Calculated properties

Formula  Symmetry  Case  Functional  Remark  Result
Se-doped GaAs (F-43m, 6.9×10²⁰ cm⁻³, 3.12% of As sites substituted)  -  periodically repeated neutral dopants, lattice constants fixed at the undoped r2SCAN values, no SOC  TASK on r²SCAN geometries  not checked against measurements  dopant-induced shift of the lowest CBM sublevel -0.120 eV; fraction of conduction-band-edge spectral weight in the lowest of the split levels 91 %; E(2nd-lowest split CBM level, doped) − E_CBM(undoped) 0.177 eV; spectral weight of the first excited sublevel of the split conduction band minimum (CBM) 8 %
clean Co(0001) surface  -  Cl atom (bonded to Mo) of intact adsorbed MoCl5, surface concentration Γ = 1.19 nm⁻²  r²SCAN ΔSCF on r²SCAN+rVV10 geometries  not checked against measurements; at best metastable, as a reacted form is lower; a charge-transfer final state, so the main line may lie higher  Cl 2p3/2 XPS chemical shift referenced to Cl bonded to H in the free HCl molecule after addition of the adsorbate-free surface's work function -4.81 eV; screening term in ΔEB(Cl 2p3/2) relative to H-bound Cl in HCl(g), with the adsorbate-free work function φ added to the Fermi-referenced EB -3.96 eV
CH3C(CH)OH(ads) → CH3C(CH)O(ads) + H(ads) on the Ir(211) surface  -  -  rev-vdW-DF2  this method missed its lab check; the barrier may be too low, as DFT didn't follow the whole path  forward barrier Ea,fwd, referenced to the adsorbed reactant 0.52 eV
clean Cu(111) surface  -  C atom (bonded to H, O and C) of intact adsorbed benzaldehyde, surface concentration Γ = 1.14 nm⁻²  PBEsol ΔSCF on r²SCAN+rVV10 geometries  not checked against measurements  core-level C 1s binding-energy shift (relative to C bonded to H, O and C in gaseous benzaldehyde, after adding the adsorbate-free surface's work function) -2.80 eV
NH adlayer on the Si-terminated C54 TiSi2(111) surface  -  surface cell area 1.36 nm²  rev-vdW-DF2  not checked against measurements; lies above a mixture of thinner and denser layers in rev-vdW-DF2  average formation energy per adsorbed species at 6.6 per square nanometre, relative to NH3 and H2 in the gas phase -0.49 eV
cyclo[CH2CH2CHCHCH] adsorbed on Rh(111)  -  -  RPBE//rev-vdW-DF2  the same calculation in rev-vdW-DF2 missed its lab check  E_form using CH4 gas and H2 gas as references 5.57 eV
gas-phase reaction SbH2(OH) → SbH + H2O  -  -  PBE0-D3(BJ)  -  absolute wavenumber of the transition state's imaginary normal mode 1503 1/cm; Sb-H distance of the breaking bond at the TS 1.813 angstrom; Sb-O distance of the breaking bond at the TS 2.198 angstrom; dTS(O-H), forming bond 1.359 angstrom
parallel bilayer of CdI2-type ZnCl2 on H-MoTe2 in AbA AbC stacking  -  sites labeled bottom to top, uppercase for anions and lowercase for cations, strained to the same lattice parameter  rev-vdW-DF2  not checked against measurements  Δφ (electrostatic potential in vacuum, above minus below) 76.1 mV
amorphous Si3N4 film surface with NH2 and NH site densities of 4.3 and 4.3 nm⁻², respectively  -  reaction Ru(dmbd)(CO)3 → RuC9H10O3(NH2)* (in which the surface's Si-N bond parts, with what it took from the surface in brackets; Ru(dmbd)(CO)3 = tricarbonyl(2,3-dimethylbutadiene)ruthenium) at a full inhibitor layer of acetylacetone (enol) (bound by Hacac + NH2* → C5H7O2* + NH3; 3.4 per nm²), less one molecule per cell,, 1.16 nm² supercell  HSE06-D3(BJ)//r²SCAN+rVV10  not checked against measurements; its edge-sharing tetrahedra may be unusually reactive; one patch of a glass that a learned potential made; the slab has a lower form  apparent barrier (transition state vs. separated reactants) 1.10 eV; activation barrier from the adsorbed state 1.81 eV; ΔE‡ shift of the TS level by the inhibitor (inhibited − uninhibited, best site on each) 0.20 eV; reaction energy from the separated reactants to the adsorbed products 0.65 eV
the reaction H2O* + I* → HI* + OH* on Al-terminated Al3Ti(110)  -  -  RPBE//rev-vdW-DF2  not checked against measurements  energy of reaction with all species adsorbed separately 0.58 eV
BCl3 on the clean TiN(111) surface, Ti-terminated  -  coverage 1.08 per nm², reacted: split into BCl (on Ti) and 2 × Cl (on Ti), 2 B-Cl bonds opened  vdW-DF2  the same calculation in r2SCAN+rVV10 missed its lab check; other products may be lower  reactive adsorption energy from the gas (negative if exothermic) -5.63 eV
amorphous phase of In-Ga-Zn-O with 1:3:2 cation stoichiometry  -  Zn atom (bonded to 4 O at 1.95 to 1.99 Å), defect-free quenched configuration #2  HSE06 on r²SCAN geometries  such values missed their lab check; a learned potential made the glass; the sign means little, as η is near 1  electric quadrupole interaction constant C_Q(⁶⁷Zn) -10.6 MHz
gas-phase reaction GaCl2I → GaCl2 + I  -  -  r²SCAN-D4//PBE0-D3(BJ)  not checked against measurements  BDE at 298 K 273.2 kJ mol⁻¹
gas-phase reaction SF3 → SF2 + F  -  -  CCSD(T)//PBE0-D3(BJ)  not checked against measurements  BDE at 298 K 225.5 kJ mol⁻¹
wurtzite GaN:Zn (18.8% of cation sites) with compensating N vacancies (6.25% of N sites)  -  no applied stress, one quasirandom Ga39Zn9N45 supercell, single-domain homogeneous reversal by way of the h-BN-type structure  DFT (LDA)  not checked against measurements  polarization switching barrier 350.6 meV per formula unit; energy of the switched state relative to the initial state, with the dopant sites unchanged 14.7 meV per formula unit
HfSiO4  I41/amd  vacancy of O, charge +1, spin 1/2, about Cs symmetry, nucleus: Si with 3 O at 1.61 Å, with the most spin  r²SCAN on HSE06 geometries  this charge is never the stable one  net spin within the atom's Voronoi cell 0.527 electrons